Simulation summary

With HSE06//r2SCAN+rVV10, we obtain for a reconstructed, initially clean β-Si3N4(0001) surface with 9.3 adsorbed Cl atoms per nm² (1.50 nm² supercell) (remark: a rebuilt layer, which a real surface needn't reach) a ΔE_vac vs. the unmodified surface (referenced to the potential deep in the slab) of 0.50 eV.

With r2SCAN, we obtain for an O atom (bonded to 1 Ga and 3 Zn; 2.79 Å from the defect) at an O vacancy holding one H (charge -1; as H on metal; the missing O was bonded to 1 In, 1 Ga and 2 Zn; nearest metals Zn at 1.9 Å, Zn at 2.0 Å, Ga at 2.0 Å, In at 2.2 Å and Zn at 2.8 Å) in amorphous In-Ga-Zn oxide (In:Ga:Zn = 1:3:6) (remark: not checked against measurements; a learned potential made the glass; it may ionize in a larger cell; metals trap two of the electrons, and in HSE06 such forms are almost never as stable as charge +1; without the cell's charged background, about 0.2 eV higher per unit of positive charge; with the core hole its sign may differ) an O 1s binding energy shift in the initial-state approximation, relative to the O mean in the pristine film of -0.19 eV and an initial-state O 1s core-level binding energy shift relative to the same atom in the defect-free structure of 0.03 eV.

With PBEsol on HSE06 geometries, we obtain for Si on Al's site in theta-Al2O3 [C2/m] (charge 0, spin 1/2, on the Al site with 4 O at a mean 1.77 Å, about C1 symmetry, nucleus: Al with 4 O at 1.77 to 1.83 Å, 2.56 Å from the atom with the most spin) (remark: this charge is never the stable one; the isotropic part lacks core polarization) a ²⁷Al isotropic hyperfine coupling constant of 156 MHz and a ²⁷Al anisotropic hyperfine constant b (A∥ = a + 2b) of 13.3 MHz.

With HSE06, we obtain for As on Si's site next to S on Si's site in diamond cubic Si [Fd-3m] (in its lowest form at each charge) (remark: a charge isn't stable at this strain) a defect level (+1/0) above Ev with +2% biaxial strain in the (001) plane, in the energetically preferred orientation of 0.831 eV.

With rev-vdW-DF2, we obtain for H2O* → OH* + H* on acac-precovered Ru(10-15) (1.8 acac/nm²) (1.69 nm² cell, acac: acetylacetonate) (remark: this method missed its lab check on clean surfaces' barriers; the clean surface's cell may differ in width) a change in transition-state energy from the clean surface, with both energies relative to the gas of 0.19 eV.

Calculations on a Ga atom (bonded to 4 O at 1.81 to 1.89 Å) in amorphous oxide of Ga and Zn in the atomic ratio 1:5 (non-defective cell, melt-quench realization 6) with r2SCAN (remark: such values missed their lab check; a learned potential made the glass; the sign means little, as η is near 1) yield a NQCC C_Q for Ga-71 of -12.0 MHz and an EFG asymmetry parameter η of 0.94.

With HSE06, we obtain for Cd_Al in InAl3P4 [P-43m, No. 215] (atomically ordered alloy) (remark: not checked against measurements) a maximum stable charge state of 1 e and a lowest stable charge state of -1 e.

Calculations on O interstitial near the SiO2–Si(111) interface (0.7 Å from interface 1 into the Si, q = 0: bonded to 2 Si, q = -2: bonded to 2 Si) with HSE06 (remark: one site in one model; one charge is only metastable; its rebonding leaves an atom further out short of a bond; this method missed its lab check) yield an Et − Ev (0/-1), Si of 3.58 eV, a (0/-1) charge transition level below the CBM of Si of -2.45 eV, an ε(0/-1) − E_VBM, a-SiO2 of 7.08 eV, a CTL (0/-1) depth below the a-SiO2 CBM of 0.39 eV, an Et − Ev (0/-2), Si of 2.46 eV and a (0/-2) charge transition level below the CBM of Si of -1.34 eV.

With PBEsol ΔSCF on r2SCAN geometries, we obtain for a nearest-neighbor N_O–S_O pair in monoclinic gallia (charge +1, on the O site with 3 Ga at 1.84 to 1.94 Å, atom: N with 1 S at 1.73 Å and 3 Ga at 1.96 to 2.06 Å, part of the defect) (remark: such values missed their lab check) a N 1s core-level binding energy shift relative to substitutional N on the O site in charge state -1 of 3.14 eV.

With HSE06 ΔSCF on r2SCAN geometries, we obtain for an O atom (neighbours Zn at 1.90 Å (which has 4 O), Zn at 1.95 Å (4 O), Zn at 1.96 Å (4 O), In at 2.16 Å (6 O); 2.7 Å from the defect) at an O vacancy holding one H (charge -1; as H on metal; the missing O was bonded to 2 In, 1 Ga and 1 Zn; nearest metals In at 1.8 Å, In at 2.2 Å, Ga at 2.4 Å, Zn at 2.8 Å and Zn at 3.4 Å) in amorphous In-Ga-Zn oxide (In:Ga:Zn = 2:1:3) (remark: not checked against measurements; a learned potential made the glass; it may ionize in a larger cell; metals trap two of the electrons, and in HSE06 such forms are almost never as stable as charge +1; includes a lasting rearrangement of the glass; without the cell's charged background, about 0.2 eV higher per unit of positive charge) an O 1s chemical shift in binding energy, referenced to the average of all O sites in the defect-free film of 0.10 eV.

With r2SCAN, we obtain for a Ga atom (bonded to 5 O; 3.99 Å from the defect) at an O vacancy holding one H (charge -1; as H on metal; the missing O was bonded to 2 Ga and 1 Zn; nearest metals Ga at 1.6 Å, Ga at 1.6 Å, Zn at 2.3 Å, Ga at 2.9 Å and Ga at 3.1 Å) in amorphous oxide of Ga and Zn in the atomic ratio 5:1 (remark: such values missed their lab check; a learned potential made the glass; metals trap two of the electrons) a NQCC C_Q for Ga-71 of -8.9 MHz and an EFG asymmetry parameter η of 0.62.

With r2SCAN, we obtain for an O atom (bonded to 3 Ga at 1.82 to 2.02 Å) in amorphous In-Ga-Zn oxide (In:Ga:Zn = 2:3:1) (defect-free, quenched sample 4) (remark: such values missed their lab check; a learned potential made the glass) a NQCC C_Q for ¹⁷O of 3.86 MHz and an EFG asymmetry parameter η of 0.69.

Calculations on the band of the Hf-H stretch of HfH bonded to two Cl and two O (one mode per cell) at the reacting site after the step O-HfCl3* + H2 → O-HfHCl2* + HCl (earlier: HfCl4 binds at O-H and loses Cl as HCl) on Q³ α-cristobalite SiO2(101) surface (4.9 SiOH nm⁻²) (1.6 nm² surface cell) with r2SCAN+rVV10 (remark: not checked against measurements; the product may have lower forms) yield an IIR per cell (E ⊥ surface) of 1.6 km/mol.

With r2SCAN, we obtain for C on O's site next to In on Hf's site in monoclinic HfO2 [P21/c] (charge +3, on the O site with 3 Hf at 2.04 to 2.14 Å) (remark: such values missed their lab check, which had only other elements) a Hf 4f XPS binding energy shift from the pristine host (initial-state approximation, one atom 3.0 Å away from the defect center) of 0.94 eV, a Hf 4f XPS binding energy shift from the pristine host (initial-state approximation, one atom 3.5 Å away from the defect center) of 0.80 eV and a Hf 4f XPS binding energy shift from the pristine host (initial-state approximation, one atom 3.9 Å away from the defect center) of 0.45 eV.

With r2SCAN on HSE06 geometries, we obtain for Tc_Zr in monoclinic zirconium oxide (charge +2, spin 1/2, about C1 symmetry, nucleus: Tc with 7 O at 1.81 to 2.34 Å, part of the defect and with the most spin) (remark: transition-metal guests' couplings missed their lab check; the orbital term is left out, and may be large) a ⁹⁹Tc Fermi-contact hyperfine constant of -295 MHz and a ⁹⁹Tc dipolar hyperfine constant b (A∥ = a + 2b) of 123 MHz.

Calculations on Zr_Ga in indium gallium zinc oxide (ZnInGaO4) [R3m, No. 160] (ordered approximant, net defect charge +1 e, 1×10²⁶ defects/m³, e-ph scattering omitted) with PBEsol (partly with r2SCAN force constants) + T-matrix and Boltzmann transport (remark: the same calculation in r2SCAN missed its lab check on dopants that give free carriers; the defect's scattering is probably a little low; the real, disordered material conducts heat much less well) yield an avg. phonon-defect scattering rate (ΔIFC only, f = 3 THz) of 33 ns⁻¹.

Calculations on 4H-SiC(000-1), with one H on each top C atom, after adsorbing 4.1 HF per nm² (0.98 nm² cell) with r2SCAN+rVV10 (remark: a rebuilt layer, which a real surface needn't reach; on the hexagonally stacked one of this polytype's two terraces) yield a Q_Bader (mean, before modification) of surface Si that ends up bonded to 1 added F of 2.91 e, a mean net atomic charge (Bader) after modification, surface Si with 1 added F neighbors of 3.03 e, a ⟨d(Si–C)⟩ of the intact back bonds before modification for surface Si bonded to 1 of the added F atoms of 1.873 Å and a mean Si–C back-bond length after modification, intact back bonds of surface Si bonded to 1 added F of 1.871 Å.

Calculations on the ligand transfer F* + HBr → Br* + HF, which hands Br to a top Sn atom (originally bonded to 5 O and 1 F) on fluorine-terminated rutile SnO2(110) at 9.3 F nm⁻² (1.29 nm² supercell) with transition-state theory on HSE06-D3(BJ)//r2SCAN+rVV10 (remark: r2SCAN+rVV10 missed its lab check on barriers; sensitive to the slab's thickness) yield a log10 r (r in s⁻¹ per free site) from the gas phase at 1 Torr, 150 °C of -5.0, a log10 r (r in s⁻¹ per free site) from the gas phase at 1 Torr, 250 °C of -3.6, a log10 r (r in s⁻¹ per free site) from the gas phase at 1 Torr, 350 °C of -2.7, a log10 of the first-order rate constant in s⁻¹ for reaction of the adsorbed reactant at 150 °C of 0.6, a log10 of the first-order rate constant in s⁻¹ for reaction of the adsorbed reactant at 250 °C of 2.7 and a log10 of the first-order rate constant in s⁻¹ for reaction of the adsorbed reactant at 350 °C of 4.1.

Calculations on TiBr4(ads) on TiSi2(111) (C54 phase, Si-terminated, precovered with CH3 at 8.8 × 10¹⁴ cm⁻²) (supercell area of 1.36 nm²) with RPBE//rev-vdW-DF2 (remark: the same calculation in rev-vdW-DF2 missed its lab check on clean surfaces; the surface itself rearranges; may include a further rebuilding of the surface) yield a chemisorption or physisorption energy (negative if bound) of 0.11 eV.

With r2SCAN+rVV10 on r2SCAN geometries, we obtain for Mo_i in amorphous MgAl2O4 (+2 charge state, Fermi level at the middle of the gap, averaged over supercells using the most stable site in each) (remark: not checked against measurements; a learned potential made the glass) a solution energy relative to bulk Mo of 3.16 eV and a solution energy referenced to the isolated Mo atom of -2.83 eV.

Calculations on Ir_Ti in rutile titania [P42/mnm, No. 136] (charge 0, spin 1/2, about C2h symmetry, nucleus: O with 3 Ti at 1.95 to 1.98 Å, 4.08 Å from the atom with the most spin, mean of 4 alike) with DD-PBE0 on HSE06 geometries yield an isotropic hyperfine parameter a for ¹⁷O of -0.39 MHz, an anisotropic part b of the ¹⁷O hyperfine interaction (A∥ = a_iso + 2b) of -0.48 MHz, a ¹⁷O quadrupolar coupling constant CQ of 1.45 MHz and a ∫(ρ↑ − ρ↓) dV over the atom's Voronoi cell of 0.002 electrons.

Calculations on an O atom (bonded to 2 In and 1 Ga; 3.86 Å from the defect) at an O vacancy holding two H (charge 0; as two H on metals; the missing O was bonded to 1 In and 2 Ga; nearest metals Ga at 2.0 Å, Ga at 2.1 Å, In at 2.4 Å, In at 2.9 Å and Ga at 3.6 Å) in amorphous oxide of In and Ga in the atomic ratio 2:1 with HSE06 on r2SCAN geometries (remark: such values missed their lab check; a learned potential made the glass) yield a NQCC C_Q for ¹⁷O of 5.76 MHz.

With HSE06 on r2SCAN geometries, we obtain for an O atom (bonded to 1 In and 3 Ga; 2.82 Å from the defect) at an O vacancy holding one H (charge +1; as H on metal; the missing O was bonded to 3 Ga; nearest metals Ga at 2.0 Å, Ga at 2.1 Å, Ga at 2.2 Å, In at 3.5 Å and In at 3.7 Å) in amorphous oxide of In and Ga in the atomic ratio 1:5 (remark: such values missed their lab check; a learned potential made the glass; the sign means little, as η is near 1) a NQCC C_Q for ¹⁷O of -2.63 MHz.

With LDA, we obtain for Pca2₁ ZrO2 with 3.12% V on cation sites and 1.56% N on anion sites (zero stress, single Zr31VO63N SQS, single domain, axis 1 ∥ long axis, axis 3 ∥ P (fluorite reference)) (remark: not checked against measurements) a 31 component of the piezoelectric strain tensor d of -6.3 pm/V, a 32 component of the piezoelectric strain tensor d of -4.6 pm/V, a 15 component of the piezoelectric strain tensor d of -8.6 pm/V and a 24 component of the piezoelectric strain tensor d of 6.4 pm/V.

With harmonic transition-state theory on optB88-vdW//rev-vdW-DF2, we obtain for the reaction AlH3(N(CH3)3)* → AlH2(N(CH3)3)* + H* on Al-terminated Al3Ti(110) precovered with 3.6 CH3CH(CH3)O per nm² (supercell area of 1.4 nm²) (remark: the same calculation in rev-vdW-DF2 missed its lab check on clean surfaces' barriers; the layer rearranges into a higher form than its reference, and a lower one may exist; may be too fast, as any rise to the separated fragments isn't counted) a log10(k1/s⁻¹), forward step, T = 200 °C of 13.0, a log10(k1/s⁻¹), forward step, T = 300 °C of 13.1, a log10(k1/s⁻¹), forward step, T = 400 °C of 13.1 and a log₁₀ of the reaction probability per gas-surface collision at 300 °C, without blocking by the layer of -0.1.

With optB88-vdW//rev-vdW-DF2, we obtain for Cl atom adsorbed on the mixed Al/Rh-terminated RhAl(110) surface with 6.9 Cl/nm² preadsorbed (supercell area of 1.01 nm²) (remark: the same calculation in rev-vdW-DF2 missed its lab check on clean surfaces) a chemisorption or physisorption energy (negative if bound) of -3.18 eV and a coverage-induced change in adsorption energy from the clean surface (positive if weaker) of 0.32 eV.

Calculations on a nearest-neighbor Ge_In–Si_In pair in bixbyite indium sesquioxide [Ia-3, No. 206] (charge +2, C1 symmetry, local vibrational mode: the 2nd highest of 5 found about its light atoms, mainly a stretch of O-Si) with r2SCAN (remark: its lab check passed, but had no case like this) yield a harmonic vibrational frequency of 775 cm-1, a harmonic LVM frequency ω with ³⁰Si instead of ²⁸Si as the defect Si atom of 767 cm-1 and a harmonic wavenumber after ¹⁶O → ¹⁸O isotopic substitution of one oxygen atom 1.69 Å from the defect's silicon of 752 cm-1.

Calculations on Ru interface diffusion at the Cu(111) ∥ Ti(0001) CSL interface (4:3 surface cells in registry, relative rotation 30°, titanium strained by -0.6% and -0.6%) with RPBE (remark: the same calculation in r2SCAN missed its lab check; an idealized interface; metastable, as the host can rebuild around the defect; the defect probably lies lower away from the interface) yield an energy barrier for Ru interstitial or interstitialcy migration along [-101] of 0.36 eV and an energy barrier for Ru interstitial or interstitialcy migration along [1-21] of 0.36 eV.

Calculations on gaseous AlMe2 (name: dimethylaluminium) with binary-encounter-Bethe (BEB) theory on G0W0 levels//ωB97X-D3(BJ) (remark: this method missed its lab check) yield a peak total electron-impact ionisation cross-section of 10.4 Å².

With r2SCAN, we obtain for an O atom (bonded to 2 Ga and 1 Zn; 3.97 Å from the defect) at interstitial H (charge +1; as a hydroxyl; nearest metals Ga at 2.3 Å, Ga at 2.4 Å, Ga at 2.6 Å, Ga at 3.3 Å and Ga at 3.3 Å) in amorphous oxide of Ga and Zn in the atomic ratio 2:1 (remark: such values missed their lab check; a learned potential made the glass) a NQCC C_Q for ¹⁷O of 4.78 MHz and an EFG asymmetry parameter η of 0.89.

Calculations on gaseous CoCp (name: (cyclopentadienyl)cobalt) with binary-encounter-Bethe (BEB) theory on Hartree-Fock orbitals with an ωB97M-V threshold (remark: not checked against measurements) yield a total electron-impact ionization cross section at 10 eV of 1.09 Å² and a total electron-impact ionization cross section at 12 eV of 1.94 Å².

Calculations on near-interfacial V_O defect with one S atom added, a-HfO2 on a-InGaZnO4 (depth in a-InGaZnO4 = 0.8 Å, relative to interface 1) with HSE06 (remark: one site in one model; a nearby site is lower; a lower state of another sort isn't counted; includes a wider rearrangement of the stack; a lower structure may be missing; the passivant doesn't stay bonded at the defect; an unsure charge correction; not checked against measurements) yield a dissociation energy for release of a free S atom, EF = E_VBM of a-InGaZnO4 of 10.83 eV and a binding energy of S relative to a free S atom (positive if bound), Fermi level at midgap of amorphous InGaZnO4 of 5.58 eV.